Computed values

Ca4Mg(001) surface (P-42_1c), d_slab = 11.5 Å
functional: r²SCAN
theoretical band gap: 0.00 eV

TaW2Mo8(110) surface (C2/m), d_slab = 8.3 Å
functional: HSE12s
theoretical band gap: 0.00 eV

Hg2Zn2STe3(010) surface (Cm), d_slab = 6.5 Å
functional: HSE
theoretical band gap: 2.17 eV

La3Mn2N5(010) surface (Immm), d_slab = 5.6 Å
functional: HSE12s
remark: not the ground state
theoretical band gap: 0.00 eV

SrCuAs (P4/nmm)
functional: DFT-LDA
theoretical band gap: 0.00 eV

Sr2Sn2Bi, film, in (110) orientation,, film thickness ~9 Å, plane indexed on the ordered lattice, Ge replacing the outermost Sn atoms
functional: r²SCAN
theoretical band gap: 0.00 eV

XA-type Mn2FeAl
functional: HISS
theoretical band gap: 0.00 eV

Pt3Pd7 (C2/m), (100) surface, 13.7 Å film
functional: HSE
theoretical band gap: 0.00 eV

Mg4Au3In (R-3m)
functional: HISS
theoretical band gap: 0.00 eV

Fe5Co2Pt2Ni (P4mm)
functional: HSE
theoretical band gap: 0.00 eV

Ti2TaMn(110) surface (P4/mmm), d_slab = 16.8 Å
functional: r²SCAN
theoretical band gap: 0.00 eV

Zr2CoNiSb2(110) surface (I-42d), d_slab = 4.3 Å
functional: HISS
theoretical band gap: 0.00 eV

HfNbMn2(110) surface (Fm-3m), d_slab = 4.3 Å
functional: HSE
theoretical band gap: 0.00 eV

Ni3GeSi2, film, in (001) orientation,, ~8 Å slab cut parallel to {101} of the tetragonal parent structure, with Pt occupying the outermost Ni sites
functional: HSE
theoretical band gap: 0.00 eV

SrAu6Si(10-10) surface (R-3m), d_slab = 9.7 Å
functional: vdW-DF
theoretical band gap: 0.00 eV

MgCd3Ti4N8 (P1)
functional: DD-RSH-CAM
theoretical band gap: 3.43 eV

orthorhombic SrMoO3
functional: MS1
theoretical band gap: 0.00 eV

Bi3Sb3S4Te5 (P1)
functional: sX-LDA
theoretical band gap: 0.75 eV

AcLaS4 (Cm)
functional: GGA-PBEsol
theoretical band gap: 1.96 eV

IrPTe(001) surface (P2_1/c), d_slab = 9.1 Å
functional: N12-SX
theoretical band gap: 0.44 eV

PdAuAl4(101) surface (P4/mmm), d_slab = 3.4 Å
functional: r2SCAN+D3(BJ)-ATM+SOC
theoretical band gap: 0.00 eV

Nb3Mo3Si2 (R32)
functional: r2SCAN+D3(BJ)
theoretical band gap: 0.00 eV

Cu2SnS2Se (Cmc2_1)
functional: GGA-PBEsol
theoretical band gap: 0.00 eV

AgNiO2 (C2/c)
functional: HSE
remark: doubtful
theoretical band gap: 0.69 eV

Y4Os2Ni2SiGe7 (Cm)
functional: HSEsol
theoretical band gap: 0.00 eV

Ba3Ag2Sn2, (001) film, about 8 Å thick (on the ordered crystal's own axes), with Pb for the outermost Sn
functional: rMS-RPBEl
theoretical band gap: 0.00 eV

Zn2OSe (I-42d)
functional: HSE
theoretical band gap: 1.77 eV

CsMgTlCl6(11-20) surface (P312), d_slab = 6.6 Å
functional: r²SCAN
theoretical band gap: 2.26 eV

ScZrAl (I4mm)
functional: HSE
theoretical band gap: 0.00 eV

double hexagonal close-packed FeH
functional: r²SCAN
theoretical band gap: 0.00 eV

CrIrNi(010) surface (P2_1/m), d_slab = 8.3 Å
functional: r²SCAN
theoretical band gap: 0.00 eV

Co2Fe (I4/mcm), (101) surface, 3.4 Å film
functional: GGA-PBEsol
theoretical band gap: 0.00 eV